First-principles data

Crystal & Space group & Theory & Heat of formation [eV atom⁻¹] & experiment \\
\hline
manganese diselenide (MnSe2) & Pnnm & r2SCAN+rVV10 & -0.60 & MnSe2 (Pa-3): formation enthalpy = -180.5 kJ/mol (single crystal, 298.15 K, recalculated from 630-760 K with estimated heat capacity, emf) \\
CsAsH2 & P4/mbm & r2SCAN+rVV10 & -0.34 & - \\
TiTa2 & P-3m1 & DFT-PBE & 0.04 & - \\
MgBeSi2C3 & P6_3/mmc & DFT-r2SCAN & -0.14 & - \\
Sr2HgMoO6 & P2_1/c & DFT-r2SCAN & -2.29 & - \\
CaSnN2 & R-3m & DFT-r2SCAN & -0.60 & - \\
GaAlF6 & R-3 & r2SCAN+rVV10 & -3.42 & - \\
magnesium dihydroxide (Mg(OH)2) & P4_12_12 & DFT-r2SCAN & -1.83 & Mg(OH)2 (P-3m1): formation enthalpy = -924.2 kJ/mol (298 K, crystalline) \\
rock-salt cesium fluoride & - & r2SCAN+rVV10 & -2.92 & formation enthalpy = -553.5 kJ/mol (cubic, 298 K) \\
Li4PtH4 & I4/m & r2SCAN+rVV10 & -0.43 & - \\
TaPdAu2 & Pmmn & DFT-r2SCAN & -0.20 & - \\
Na2Li(SH)3 & Cm & r2SCAN+rVV10 & -0.82 & - \\